Compound; System; Method; Remark; Result
OH-terminated SiO2(101) (α-cristobalite, single silanols, 4.9 OH nm⁻²); "etch step (*O)2GeF2 + H2O(g) → (*O)GeF2(OH) + *OH (H2O breaking the Ge-O back bond; once the site has reacted with 1 HF; Ge in place of the reacting Si atom), 1.63 nm² surface cell"; HSE06-D3(BJ)//r²SCAN+rVV10 with a CCSD(T) cluster correction; r2SCAN+rVV10 missed its lab check on barriers; "Ea (from the adsorbed state) 0.76 eV; barrier height relative to the separated reactants 0.41 eV; reverse barrier 0.32 eV; largest energy rise from any state to a later one on the reaction profile (overall barrier) 0.76 eV"
silicon (100)-(2×1) with a single chlorine on each dimer atom; "etch step (*Ge)SiCl3 + *Ge-Cl → *Ge-*Ge + SiCl4(g) (SiCl4 leaving, with a neighbour's Cl; once the site has reacted with 2 Cl2; Ge in place of three of the site's Si neighbours), 1.18 nm² surface cell"; r²SCAN+rVV10; "this method missed its lab check on barriers; includes the strain of a crowded layer"; barrier height 0.40 eV